crystal & symmetry & system & method & computed energy band gap [eV] & lab value \\
\hline
monoclinic AsBi$_2$SbSr$_4$Zn$_2$ & Cm, #8 & - & PBE0 & 1.24 & - \\
orthorhombic Al$_5$Mo$_3$ & Cmmm, #65 & at the lattice parameters of Ta$_3$Al$_5$ & HSE06 & 0.00 & - \\
triclinic GePSb$_3$SiZn$_2$ & P1, #1 & at the lattice parameters of Zn$_2$GeSiSb$_3$As & HSE06 & 0.76 & - \\
monoclinic hafnium trisulfide (HfS$_3$) & P2$_1$/m, #11 & ε_[010] = -1.5%, uniaxial & r2SCAN+D3(BJ) & 1.28 & unstrained HfS3 (ZrSe3 type, P21/m): optical gap = 2.8 eV (optical absorption) \\